Computed values

1. bare (100) face of W, one impact of a neutral 8 eV He atom, incident along the normal, on a line that passes 0.93 Å from W at the top and 1.44 Å from W 1.5 Å below the top, slab at 0 K: r²SCAN molecular dynamics (remark: one trajectory, not a mean) kinetic energy of all atoms neither sputtered nor reflected at the end of the run (114 fs) 0.12 eV, increase in potential energy at the end of the 114 fs run 0.23 eV, energy dissipated by the damping representing the surrounding solid by the end of the 114 fs run 0.03 eV